{"formula": "Ca2AgNpO6", "sg": "C2/m", "xc": "r²SCAN", "c-axis hole effective mass [m_e]": 1.6, "hole eff. mass (b direction) [m_e]": 2.6, "hole effective mass perpendicular to the bc plane [m_e]": 48}
{"formula": "rock-salt MgS", "sg": "Fm-3m", "xc": "r²SCAN", "electron DOS effective mass [m_e]": 0.77, "conduction band effective density of states Nc at 300 K [cm^-3]": 1.7e+19, "splitting between the lowest and second-lowest conduction bands [eV]": 1.40, "hole eff. mass [m_e]": 1.0, "hole density-of-states effective mass [m_e]": 3.6, "effective density of states in the valence band at 300 K [cm^-3]": 1.7e+20}
{"formula": "CuIr3Y2Ge4", "sg": "P-4m2", "xc": "r²SCAN", "principal EFG component Vzz at the Y site [×10²¹ V/m²]": 4.04, "asymmetry parameter of the electric field gradient at Y": 0.47, "principal EFG component Vzz at the Cu site [×10²¹ V/m²]": 3.47, "asymmetry parameter of the electric field gradient at Cu": 0.00, "abs(CQ) for Cu [MHz]": 18.5, "highest pure quadrupole resonance frequency of copper [MHz]": 9.23}
{"formula": "Ru12Sc2P7", "sg": "P-6", "xc": "r²SCAN", "lightness (L*)": 78, "redness (a*)": 0.00, "b* (CIELAB color)": 1, "colour coordinate C* (CIELAB)": 1}